ZrTaCoSi2 (space group I-4m2) | PBEsol+SOC | near-Fermi-level density of states (DOS, window half-width ≈ 0.2 eV) 0.724 states/eV per atom | maximum atom-resolved spin moment 1.049 μB | maximum absolute local orbital moment 0.049 μB
UPt4Cu (space group F-43m) | DFT (PBEsol) (remark: doubtful: the cells may be in different spin or electronic states, so their differences needn't come from the stated change) | near-Fermi-level density of states (DOS, window half-width ≈ 0.2 eV) 1.093 states/eV per atom
1T-NbTe2 (space group P-3m1), uniaxially strained by -0.8% along [11-20] | r2SCAN meta-GGA | near-Fermi-level density of states (DOS, window half-width ≈ 0.2 eV) 0.614 states/eV per atom | mean Fermi velocity ⟨v_F⟩ 4.667 10⁵ m/s
Pt (space group R-3m), ε_biax = +1% in the (0001) plane | TM | near-Fermi-level density of states (DOS, window half-width ≈ 0.2 eV) 1.887 states/eV per atom | mean Fermi velocity ⟨v_F⟩ 3.306 10⁵ m/s | E(ε) − E(0) 4.165 meV/atom | mean in-plane stress (negative in compression) 3.563 GPa
LiPt3 (space group Pm-3m), in the ErPt3 lattice | OFR2 (remark: doubtful) | near-Fermi-level density of states (DOS, window half-width ≈ 0.2 eV) 0.774 states/eV per atom | mean Fermi velocity ⟨v_F⟩ 4.082 10⁵ m/s
Fe3Mn2Ni (space group C2/m), at p = 9 GPa | r2SCAN meta-GGA (remark: doubtful) | near-Fermi-level density of states (DOS, window half-width ≈ 0.2 eV) 0.931 states/eV per atom | spin polarization ratio near the Fermi energy -3.83 % | maximum atom-resolved spin moment 2.390 μB
ZnInGeAs3 (space group Cm) | DFT (PBEsol) | near-Fermi-level density of states (DOS, window half-width ≈ 0.2 eV) 0.040 states/eV per atom
HgTe (space group P63/mmc) | DFT (PBEsol) | near-Fermi-level density of states (DOS, window half-width ≈ 0.2 eV) 0.539 states/eV per atom
Ta3Rh5 (space group Cmmm), ε_biax = +2.4% in the (010) plane | r2SCAN meta-GGA | near-Fermi-level density of states (DOS, window half-width ≈ 0.2 eV) 0.772 states/eV per atom | mean in-plane stress (negative in compression) 8.060 GPa
SnNS3 (space group R-3) | HSE06 hybrid DFT | near-Fermi-level density of states (DOS, window half-width ≈ 0.2 eV) 0.163 states/eV per atom
TiCoGe (space group P-62m) | MS1 | near-Fermi-level density of states (DOS, window half-width ≈ 0.2 eV) 0.463 states/eV per atom | spin polarization ratio near the Fermi energy -18.12 % | maximum atom-resolved spin moment 1.097 μB
W2CoAl3 (space group R-3m) | LAK | near-Fermi-level density of states (DOS, window half-width ≈ 0.2 eV) 0.274 states/eV per atom
Cs2RbRhO6 (space group Fm-3m), (001) plane strained biaxially by +2%, remaining dimensions unchanged | r2SCAN-L (remark: doubtful: the average over energy may be far from the value at the Fermi level itself, and can even change the other way) | near-Fermi-level density of states (DOS, window half-width ≈ 0.2 eV) 1.547 states/eV per atom
Mn2AgSnS4 (space group I-42m) | DFT (PBEsol) | near-Fermi-level density of states (DOS, window half-width ≈ 0.2 eV) 0.558 states/eV per atom | maximum atom-resolved spin moment 3.640 μB
RuCoCuAl (space group P4mm), +4.5% [001]/[110] shear strain | rMS-RPBEl | near-Fermi-level density of states (DOS, window half-width ≈ 0.2 eV) 0.902 states/eV per atom | mean Fermi velocity ⟨v_F⟩ 2.876 10⁵ m/s | spin polarization ratio near the Fermi energy -44.76 % | maximum atom-resolved spin moment 1.237 μB
ordered Mg0.25Cd0.75Se (space group C2/m), uniaxially strained by +3% along [100] | DFT (PBEsol) | near-Fermi-level density of states (DOS, window half-width ≈ 0.2 eV) 0.144 states/eV per atom | E(ε) − E(0) 4.743 meV/atom | tension-positive uniaxial stress 2.427 GPa
CuAg5 (space group Cmmm), ε_biax = +3% in the (001) plane | DFT-LDA (remark: doubtful: the k-mesh, or the interpolation on it, may be too coarse) | near-Fermi-level density of states (DOS, window half-width ≈ 0.2 eV) 0.272 states/eV per atom
CrB-type MnB, (010) plane strained biaxially by +1.6%, remaining dimensions unchanged | DFT (PBEsol) | near-Fermi-level density of states (DOS, window half-width ≈ 0.2 eV) 0.562 states/eV per atom | mean Fermi velocity ⟨v_F⟩ 2.721 10⁵ m/s | spin polarization ratio near the Fermi energy 10.99 % | maximum atom-resolved spin moment 1.680 μB | E(ε) − E(0) 7.903 meV/atom | mean in-plane stress (negative in compression) 9.678 GPa
cubic perovskite BaNbO3 (space group Pm-3m), +2% biaxial strain in the (110) plane | WC | near-Fermi-level density of states (DOS, window half-width ≈ 0.2 eV) 0.261 states/eV per atom
CaZn2Si2 (space group I4/mmm), in the CaAu2Si2 lattice | OFR2 | near-Fermi-level density of states (DOS, window half-width ≈ 0.2 eV) 0.161 states/eV per atom
MnPd (space group P4/mmm), at p = 12 GPa | PBEsol+SOC (remark: not the ground state; doubtful: the average over energy may be far from the value at the Fermi level itself, and can even change the other way) | near-Fermi-level density of states (DOS, window half-width ≈ 0.2 eV) 0.532 states/eV per atom
WSi8 (space group I4/mmm), in the WAl8 lattice | SG4 | near-Fermi-level density of states (DOS, window half-width ≈ 0.2 eV) 0.406 states/eV per atom
omega-phase Ti, uniaxially strained by -0.5% along [0001] | HSE12s (remark: doubtful: the average over energy may be far from the value at the Fermi level itself, and can even change the other way) | near-Fermi-level density of states (DOS, window half-width ≈ 0.2 eV) 0.485 states/eV per atom
Rh (space group Fm-3m), uniaxially strained by +2.4% along [111] | DFT-LDA | near-Fermi-level density of states (DOS, window half-width ≈ 0.2 eV) 1.284 states/eV per atom | mean Fermi velocity ⟨v_F⟩ 6.156 10⁵ m/s | E(ε) − E(0) 12.82 meV/atom | tension-positive uniaxial stress 12.32 GPa
TiIr (space group Pm-3m), at 4 GPa | DFT (PBEsol) | near-Fermi-level density of states (DOS, window half-width ≈ 0.2 eV) 1.671 states/eV per atom
Rb2NbBr2I4 (space group C2/m), uniaxially strained by +1.5% along [100] | DFT-LDA | near-Fermi-level density of states (DOS, window half-width ≈ 0.2 eV) 1.091 states/eV per atom
Ta4Al3 (space group I4/mmm) | r2SCAN meta-GGA | near-Fermi-level density of states (DOS, window half-width ≈ 0.2 eV) 0.581 states/eV per atom
Hf3SSeTe4 (space group P3m1), at 2 GPa | DFT-LDA | near-Fermi-level density of states (DOS, window half-width ≈ 0.2 eV) 0.250 states/eV per atom
Rh3Zn (space group Imm2), ε_biax = +0.75% in the (100) plane | r2SCAN meta-GGA | near-Fermi-level density of states (DOS, window half-width ≈ 0.2 eV) 0.694 states/eV per atom | mean Fermi velocity ⟨v_F⟩ 4.251 10⁵ m/s | E(ε) − E(0) 2.014 meV/atom | mean in-plane stress (negative in compression) 3.274 GPa
NbMoPt6 (space group P4/mmm) | r2SCAN meta-GGA | near-Fermi-level density of states (DOS, window half-width ≈ 0.2 eV) 0.674 states/eV per atom | spin polarization ratio near the Fermi energy 71.19 % | maximum atom-resolved spin moment 1.914 μB
V2Pd3 (space group I4/mmm), uniaxial ε_[110] = +3%, ε_⊥ = 0 | r2SCAN meta-GGA | near-Fermi-level density of states (DOS, window half-width ≈ 0.2 eV) 0.998 states/eV per atom | E(ε) − E(0) 9.419 meV/atom | tension-positive uniaxial stress 7.232 GPa
U2Ni2In (space group P4/mbm) | rev-vdW-DF2+SOC | near-Fermi-level density of states (DOS, window half-width ≈ 0.2 eV) 2.333 states/eV per atom | maximum atom-resolved spin moment 0.980 μB | maximum absolute local orbital moment 1.263 μB